Computed values

BaLaPt8B2 [P6/mmm, no. 191] was studied in DFT-r2SCAN, where its formation energy equals -0.76 eV per atom.

Within DFT-r2SCAN, the (111) surface of HfCuSiAs [P4/nmm, no. 129] is found to have a surface energy of 1.52 J/m².

Within AFQMC on cohesion (with the RPA's size correction), chalcopyrite AgGaTe2 is found to have a cohesive energy by AFQMC of 2.98 eV per atom and a share of the cohesive energy that comes from correlation of 50.5 %. In the lab, AgGaTe2 (I-42d) shows a cohesive energy of 2.81 eV per atom (heat of atomization).

Within DFT-r2SCAN, double perovskite Ba2YSbO6 [Fm-3m] is found to have a bulk modulus of 144 GPa.

Within DFT-r2SCAN, the (11-20) surface of Hf5CuSn3 [P6_3/mcm, no. 193] is found to have a surface energy of 1.70 J/m².

Within DFT-r2SCAN, the (331) surface of Cu2MnAl Heusler alloy [Fm-3m, no. 225] is found to have a work function of 4.28 eV.

MgBeTe2 [I-42d] was studied in diffusion Monte Carlo on cohesion (with LDA's fixed nodes), where its cohesive energy by diffusion Monte Carlo equals 3.23 eV per atom.

Within DFT-r2SCAN, Ca2Mn2Ni15 [R-3m, no. 166] is found to have a volume of 12.7 Å³ per atom.